DFT results

monoclinic InTlRb2O4 (P2/m) / r2SCAN meta-GGA / electron occupation of the 4p subshell per rubidium atom: 5.9 / centroid of the occupied Rb 4p PDOS (E_VBM = 0): -10.11 eV / electron occupation of the 6s subshell per thallium atom: 0.8 / centroid of the occupied Tl 6s PDOS (E_VBM = 0): -4.87 eV / electron occupation of the 6p subshell per thallium atom: 0.8 / centroid of the occupied Tl 6p PDOS (E_VBM = 0): -2.31 eV
monoclinic GaIn2Au2 (P2_1/m) / r2SCAN meta-GGA / electron occupation of the 4s subshell per gallium atom: 1.4 / Ga 4s-band center vs. EF (occupied states): -5.67 eV / electron occupation of the 4p subshell per gallium atom: 1.9 / Ga 4p-band center vs. EF (occupied states): -3.39 eV
monoclinic Ba6SbP2Cl3 (C2/m) / r2SCAN+rVV10 / electron occupation of the 3p subshell per phosphorus atom: 5.0 / centroid of the occupied P 3p PDOS (E_VBM = 0): -0.85 eV / electron occupation of the 3p subshell per chlorine atom: 5.8 / centroid of the occupied Cl 3p PDOS (E_VBM = 0): -5.03 eV
SrNi5Sn2 (Immm) / r2SCAN meta-GGA / electron occupation of the 3d subshell per nickel atom: 9.0 / Ni 3d-band center vs. EF (occupied states): -1.64 eV / electron occupation of the 5s subshell per tin atom: 1.6 / Sn 5s-band center vs. EF (occupied states): -7.83 eV / electron occupation of the 5p subshell per tin atom: 3.1 / Sn 5p-band center vs. EF (occupied states): -3.24 eV
NiGeS (Pca21) / r2SCAN meta-GGA / electron occupation of the 3d subshell per nickel atom: 8.7 / centroid of the occupied Ni 3d PDOS (E_VBM = 0): -2.26 eV / electron occupation of the 4s subshell per germanium atom: 1.6 / centroid of the occupied Ge 4s PDOS (E_VBM = 0): -8.09 eV / electron occupation of the 4p subshell per germanium atom: 2.5 / centroid of the occupied Ge 4p PDOS (E_VBM = 0): -3.63 eV
orthorhombic plutonium(IV) chloride (Cmmm) / r2SCAN+rVV10 / electron occupation of the 6d subshell per plutonium atom: 2.1 / electron occupation of the 5f subshell per plutonium atom: 5.0 / centroid of the occupied Pu 5f PDOS (E_VBM = 0): -1.12 eV / electron occupation of the 3p subshell per chlorine atom: 5.2 / centroid of the occupied Cl 3p PDOS (E_VBM = 0): -2.03 eV
Ba4CeRh3O12 (C2/m) / r2SCAN meta-GGA / electron occupation of the 4d subshell per rhodium atom: 7.0 / Rh 4d-band center vs. EF (occupied states): -3.65 eV / electron occupation of the 2p subshell per oxygen atom: 4.9 / O 2p-band center vs. EF (occupied states): -3.08 eV
tetragonal AlInRh4Fe2 (P4/mmm) / r2SCAN meta-GGA / electron occupation of the 5p subshell per indium atom: 2.3 / In 5p-band center vs. EF (occupied states): -4.01 eV / electron occupation of the 3p subshell per aluminum atom: 2.2 / Al 3p-band center vs. EF (occupied states): -4.16 eV
monoclinic VThO4Cl (C2/m) / r2SCAN meta-GGA / electron occupation of the 6d subshell per thorium atom: 1.3 / centroid of the occupied Th 6d PDOS (E_VBM = 0): -3.09 eV / electron occupation of the 5f subshell per thorium atom: 0.6 / centroid of the occupied Th 5f PDOS (E_VBM = 0): -2.05 eV / electron occupation of the 3d subshell per vanadium atom: 2.9 / centroid of the occupied V 3d PDOS (E_VBM = 0): -3.45 eV
C12H8BrClN2O4 (P-1) / r2SCAN+rVV10 / electron occupation of the 2p subshell per carbon atom: 2.6 / centroid of the occupied C 2p PDOS (E_VBM = 0): -4.63 eV / electron occupation of the 1s subshell per hydrogen atom: 0.6 / centroid of the occupied H 1s PDOS (E_VBM = 0): -5.67 eV / electron occupation of the 2p subshell per oxygen atom: 4.5 / centroid of the occupied O 2p PDOS (E_VBM = 0): -3.35 eV
CoPdAs4 (P2/m) / r2SCAN meta-GGA / electron occupation of the 3d subshell per cobalt atom: 7.9 / Co 3d-band center vs. EF (occupied states): -1.98 eV / electron occupation of the 4d subshell per palladium atom: 9.0 / Pd 4d-band center vs. EF (occupied states): -4.13 eV / electron occupation of the 4s subshell per arsenic atom: 1.7 / As 4s-band center vs. EF (occupied states): -11.09 eV
orthorhombic LiNaK2O2 (Ibam) / r2SCAN meta-GGA / electron occupation of the 3p subshell per potassium atom: 6.0 / centroid of the occupied K 3p PDOS (E_VBM = 0): -13.50 eV / electron occupation of the 2p subshell per oxygen atom: 5.4 / centroid of the occupied O 2p PDOS (E_VBM = 0): -0.65 eV